DFT results

wurtzite AlN (P63mc), Ta on Al's site, charge 0, spin 1, about C3v symmetry, nucleus: N with 4 Al at 1.92 to 1.97 Å and 1 Ta at 2.65 Å, 2.65 Å from the atom with the most spin
functional: HSE06
¹⁴N isotropic hyperfine coupling constant: -0.72 MHz
¹⁴N dipolar HFCC A_dip (A∥ = A_iso + 2A_dip): -0.44 MHz
e²Qq/h (¹⁴N): 1.00 MHz
nuclear quadrupole coupling asymmetry η: 0.00
Voronoi atomic spin population ρ: 0.039 electrons
s-projected spin magnetization within the atom's PAW sphere: -0.001 electrons

wurtzite GaN (P6₃mc), point defect Mo(Ga), charge +2, spin 1/2, about Cs symmetry, nucleus: N with 1 Mo at 1.91 Å and 3 Ga at 2.01 to 2.05 Å, 1.91 Å from the atom with the most spin, mean of 2 alike
functional: PBEsol on HSE06 geometries
¹⁴N isotropic hyperfine coupling constant: -2.17 MHz
¹⁴N dipolar HFCC A_dip (A∥ = A_iso + 2A_dip): 1.90 MHz
e²Qq/h (¹⁴N): 0.71 MHz
Voronoi atomic spin population ρ: 0.038 electrons